Computed values

Task: estimate the vdW-DF2 result for an O_B center in aluminum diboride in P6/mmm (3.12% O substitution).
Answer: D(E) averaged from about 0.4 eV below to about 0.4 eV above EF 0.132 states/eV per atom

Q: What does DFT-LDA give for HfTaS2Se2 in P2/m?
A: The D(E) averaged from about 0.2 eV below to about 0.2 eV above EF is 0.354 states/eV per atom.

Q: What does DFT (r2SCAN) give for a F_N center (site 2 of 3) in Nb3CN2 in P-6m2 (1 of 16 replaced)?
A: The energy of substitution is -0.07 eV.

Task: estimate the DFT (r2SCAN) result for Sc3CoRh2Pt6 in C2/m (remark: doubtful).
Answer: average volume per atom 15.3 Å3/atom